With r2SCAN+U, we obtain for Ca<sub>4</sub>Co<sub>3</sub>NiO<sub>24</sub>Si<sub>8</sub> (space group P1) a calculated E<sub>gap</sub> of 3.7 eV.

With DFT-r2SCAN, we obtain for F<sub>8</sub>KZr<sub>2</sub> (space group C2/m) a closest Zr–F contact distance of 2.15 Å and a closest K–F contact distance of 2.69 Å.

With r2SCAN+rVV10, we obtain for C<sub>14</sub>H<sub>13</sub>BN<sub>6</sub>ORuS (space group P-1) an electric field gradient V<sub>zz</sub> at S of 13.9 ×10²¹ V/m², an EFG asymmetry parameter η at the S site of 0.88, a modulus of the sulfur nuclear quadrupole coupling e²Qq/h of 23.2 MHz and a highest zero-field quadrupole resonance frequency of the S nuclei of 13.0 MHz.

Calculations on AgCa<sub>2</sub>Mg<sub>3</sub> (space group P6<sub>3</sub>/mmc) with DFT-r2SCAN yield a modulus of the magnesium nuclear quadrupole coupling e²Qq/h of 0.954 MHz and a highest zero-field quadrupole resonance frequency of the Mg nuclei of 0.265 MHz.

Calculations on Rb<sub>3</sub>SbSe<sub>3</sub> (space group P2<sub>1</sub>3) with r2SCAN+rVV10 yield a ratio of bulk to shear moduli (K/G) of 1.91, a longitudinal wave speed c<sub>L</sub> of 2.51 km/s, a speed of sound (transverse waves) of 1.40 km/s, a mean sound velocity v<sub>m</sub> of 1.55 km/s, a characteristic Debye temperature Θ of 139 K and a lower limit of lattice thermal conductivity of 0.27 W/m·K.

Calculations on As<sub>3</sub>SnTe<sub>4</sub>Y<sub>8</sub> (space group R-3m) with r2SCAN+rVV10 yield a density of states at the Fermi level with spin-orbit coupling of 0.36 per eV per atom.

With r2SCAN+rVV10, we obtain for S<sub>6</sub>Ti<sub>2</sub>V (space group P-1) a ratio of bulk to shear moduli (K/G) of 1.40, a longitudinal wave speed c<sub>L</sub> of 4.89 km/s, a speed of sound (transverse waves) of 2.96 km/s, a mean sound velocity v<sub>m</sub> of 3.27 km/s, a characteristic Debye temperature Θ of 366 K and a lower limit of lattice thermal conductivity of 0.85 W/m·K.

Calculations on IrLaSb<sub>2</sub> (space group Cmmm) with r2SCAN+rVV10 yield a shear modulus of 41.4 GPa, a modulus of elasticity in tension of 109 GPa, a ν of 0.31, a density of 9.46 g/cm³, a K of 91.8 GPa and a universal anisotropy index A^U of 4.4.

With r2SCAN+rVV10, we obtain for Tl2Ca3Br8 (space group C2/m) a heat of formation of -1.9 eV/atom.

With DFT-r2SCAN, we obtain for As<sub>3</sub>GeP<sub>2</sub>Sc<sub>6</sub> (space group C2/m) a DOS-weighted average of E − E<sub>F</sub> over occupied As 4s states of -10.45 eV, an occupation n_4p per As atom of 4.0, a DOS-weighted average of E − E<sub>F</sub> over occupied As 4p states of -2.33 eV, an occupation n_3p per P atom of 4.1 and a DOS-weighted average of E − E<sub>F</sub> over occupied P 3p states of -2.49 eV.

Calculations on Au<sub>3</sub>Cu<sub>2</sub>Ga (space group Cmmm) with DFT-r2SCAN yield an ω<sub>p</sub> of 7.82 eV, a root-mean-square Fermi velocity of 11.1 ×10⁵ m/s, an electrical resistivity times electron MFP of 9.13 ×10⁻¹⁶ Ω m², a minimum plasma frequency of 7.72 eV, a plasma frequency along the direction where it is highest of 7.92 eV and a figure of merit ρλ along the optimal transport axis of 8.94 ×10⁻¹⁶ Ω m².

With r2SCAN+rVV10, we obtain for ordered Cs<sub>0.25</sub>Rb<sub>0.25</sub>Na<sub>0.5</sub>Cl (space group P2/m) a closest Na–Cl contact distance of 2.84 Å, a closest Rb–Cl contact distance of 3.26 Å and a closest Cs–Cl contact distance of 3.32 Å.